Calculated properties

Task: estimate the PET-MAD-S 1.6 (machine-learned potential) result for GaKPH in #156.
Answer: second-order elastic constant C44 27.61 GPa, polycrystalline Poisson's ratio ν (Hill average) 0.214, v_L (polycrystal) 5.166 km s⁻¹, transverse wave speed c_T in a polycrystalline solid 3.116 km s⁻¹ and elastic-constant Debye temperature T_D 379.4 K

Task: estimate the PBEsol result for LiC2O2 in #12 (+2% biaxial strain in (010), no Poisson relaxation).
Answer: calculated min. direct gap 2.517 eV

Q: What does PET-OMAD-S (machine-learned potential) give for VZr2C3 in #164?
A: The V/N is 11.3 Å3/atom.

Q: What does r²SCAN give for Pd7Fe in #225?
A: The a-axis length is 7.775 Å, the density ρ is 11.31 g/cm^3 and the avg. NN distance r_NN is 2.749 Å.

Q: What does PBEsol give for Sn5GeSi3C in #8 (at 1.5 GPa)?
A: The V/N is 24.1 Å3/atom.

Q: What does PET-OMat-S+D3(BJ) (machine-learned potential) give for Al6As5Sb in #25?
A: The elastic-constant Debye temperature T_D is 359.7 K.

Task: estimate the PBEsol result for ordered AlP0.5As0.5 in #156 (uniaxial strain ε = +1.5% along [0001]).
Answer: lowest ω_opt(Γ) (< 0 if imaginary) 85.49 cm-1, mean high-frequency relative permittivity 8.960 and directionally averaged long-wavelength refractive index 2.993

Q: What does PBEsol give for WInO4 in #65?
A: The bulk modulus is 200 GPa.

Task: estimate the PBEsol result for ordered Hf0.5Zr0.5SnTe4 in #119.
Answer: calculated band-gap energy 0.00 eV

Task: estimate the r²SCAN result for PtScLaSi2 in #119.
Answer: E_form -1.07 eV/atom

Q: What does PBEsol give for AlCo2Si2 in #164 ((0001)-plane biaxial strain: +2%)?
A: The V/N is 12.4 Å3/atom.

Task: estimate the PBEsol result for Sn2YCd in #123.
Answer: second-order elastic constant C13 48.48 GPa, second-order elastic constant C33 105.7 GPa, second-order elastic constant C44 27.75 GPa, polycrystalline Poisson's ratio ν (Hill average) 0.332, v_L (polycrystal) 3.627 km s⁻¹ and transverse wave speed c_T in a polycrystalline solid 1.819 km s⁻¹